Simulation summary

PBEsol ΔSCF on r²SCAN+rVV10 geometries gives an O atom (bonded to O, In and Zn of the surface) of adsorbed atomic O on bare amorphous InGaZnO4 (coverage 0.86 per nm²) (remark: its lab check passed, but had no case like this; one small patch, and a learned potential made the glass; a bond of the surface opens; less sure, as electrons probably drifted into a level that the hole pulls down) an EB(O 1s) (adsorbate-free surface E_vac = 0, calibrated to one experimental line) of 538.04 eV and an O 1s binding energy shift relative to the substrate peak of 1.95 eV.